Computed values

Q: What does r2SCAN give for the N-doped Σ5 (001) twist grain boundary of fcc Rh (interstitial, 2.77 solute atoms/nm²)?
A: The Bader partial charge on the N solute is -0.79 e and the additional expansion perpendicular to the boundary plane vs. the clean boundary is 0.14 Å.